First-principles data

Calculations on the dissociation of adsorbed H2O into adsorbed OH and H on Mo(110) with 1.7 preadsorbed ethylbenzene molecules per nm² (1.75 nm² cell, PhEt: ethylbenzene) with harmonic transition-state theory on RPBE//rev-vdW-DF2 (remark: the search may have missed a lower arrangement of the layer; any barrier to entering the layer is left out) yield a log10 of the reaction probability per collision from the gas (300 °C, if the layer doesn't block it) of -7.2.

Calculations on the reaction Ti(CH3)2Cp2* → Ti(CH3)Cp2* + CH3* on Si-terminated C54-TiSi2(111) precovered with 17.6 Ti per nm² (supercell area of 1.82 nm²) with harmonic transition-state theory on r2SCAN+rVV10//rev-vdW-DF2 (remark: the same calculation in rev-vdW-DF2 missed its lab check on clean surfaces' barriers; the program warned about an electronic state; a lower path, on which other bonds change too, may exist; only an estimate, as no saddle converged; may be too fast, as any rise to the separated fragments isn't counted) yield a log10 of the reaction probability per collision from the gas (300 °C) of 0.0.

Calculations on the reaction Ru(CH2CHCH2)2(cod)* → Ru(CH2CHCH2)(CH2CHCH)(cod)* + H* on Ru(0001) precovered with 7.5 CO per nm² (1.59 nm² cell, cod: 1,5-cyclooctadiene) with harmonic transition-state theory on optB88-vdW//rev-vdW-DF2 (remark: the same calculation in rev-vdW-DF2 missed its lab check on clean surfaces' barriers; any barrier to entering the layer is left out; may be too fast, as any rise to the separated fragments isn't counted) yield a log10 of the reaction probability per collision from the gas (300 °C, if the layer doesn't block it) of 0.0.

Calculations on the dissociation of adsorbed Si3H8 into adsorbed SiH3SiH2SiH2 and H on Cl-covered, Si-terminated tetragonal MoSi2(112) (8.1 Cl nm⁻²) (supercell area of 1.24 nm²) with harmonic transition-state theory on rev-vdW-DF2 (remark: this method missed its lab check on clean surfaces' barriers; the layer has a lower arrangement that the search missed; the surface itself rearranges; the layer rearranges into a higher form than its reference, and a lower one may exist; may include a further rebuilding of the surface) yield a log10 of the reaction probability per collision from the gas (300 °C, if the layer doesn't block it) of -14.4.

With harmonic transition-state theory on RPBE//rev-vdW-DF2, we obtain for H2O* dissociation into OH* + H* on the Rh(111) surface at an acac coverage of 1.9 nm⁻² (1.57 nm² cell, acac: acetylacetonate) (remark: any barrier to entering the layer is left out) a log10 of the reaction probability per collision from the gas (300 °C, if the layer doesn't block it) of -10.1.

With harmonic transition-state theory on RPBE//rev-vdW-DF2, we obtain for Si3H8* dissociation into SiH3SiH2SiH2* and H* on Si-terminated Mo3Si(110) with 17.0 preadsorbed O atoms per nm² (supercell area of 1.35 nm²) (remark: the layer has a lower arrangement that the search missed; the surface itself rearranges; counts from the reactant's rearranged layer; the top may be too high, as its layer is in a higher form than the reactant's; the search may have missed a lower arrangement of the layer; may include a further rebuilding of the surface; a lower path, on which other bonds change too, may exist) a log10 of the reaction probability per collision from the gas (300 °C, if the layer doesn't block it) of -19.9.

With harmonic transition-state theory on optB88-vdW//rev-vdW-DF2, we obtain for CH3CH2OH* → CH3CH2O* + H* on Ir(111) precovered with 2.9 PF3/nm² (supercell area of 1.03 nm²) (remark: the same calculation in rev-vdW-DF2 missed its lab check on clean surfaces' barriers; any barrier to entering the layer is left out) a log10 of the reaction probability per collision from the gas (300 °C, if the layer doesn't block it) of -1.3.

Calculations on AlI3* → AlI2* + I* on a NiAl(110) slab (Al/Ni-terminated) with a preadsorbed Cp coverage of 3.7 nm⁻² (supercell area of 1.64 nm²) with harmonic transition-state theory on optB88-vdW//rev-vdW-DF2 (remark: the same calculation in rev-vdW-DF2 missed its lab check on clean surfaces' barriers; the barrier may be too high, as the path starts above the reactants' lowest state; the saddle has no imaginary mode on a rigid slab; any barrier to entering the layer is left out; may be too fast, as any rise to the separated fragments isn't counted) yield a log10 of the reaction probability per collision from the gas (300 °C, if the layer doesn't block it) of -4.8.